Computed values

* LaGa [C2/c, #15]: mBEEF density of states within about 0.4 eV of the Fermi level 0.906 states/eV per atom
* SnMoS₂Se₂ [P1, #1], Cl-on-S substitution (ClS) (site 1 of 4), 1 in 12: r²SCAN+rVV10 density of states within about 0.4 eV of the Fermi level 0.316 states/eV per atom
* ordered Hf₀.₇₅Ti₀.₂₅Al₂ [R3m, #160], Sc-on-Ti substitution (ScTi), 1 in 4: OFR2 density of states within about 0.4 eV of the Fermi level 0.385 states/eV per atom
* BaPbTa₂O₆ [Cmmm, #65], S-on-O substitution (SO) (6-fold site), 1 in 18: DFT (r2SCAN) density of states within about 0.4 eV of the Fermi level 0.298 states/eV per atom